First-principles data

## NiAl (Pm-3m), sheared along [001] on (110) with all other stress components relaxed to a constant 2 GPa hydrostatic tension, stress and strain in excess of their hydrostatic values
r²SCAN results
distance between the Ni-Al neighbours that the load stretches most (at 17.5% shear strain): 2.755 Å